Simulation summary

NbW2AlN4 (P3m1), (11-20) surface, 7.5 Å film by r2SCAN -> surface energy 1.41 J/m2
Cd4MgO5(001) (I4/m), 6.9 Å slab by r2SCAN+D3(BJ) (remark: doubtful: it includes the strain energy of another functional's geometry) -> surface energy 1.01 J/m2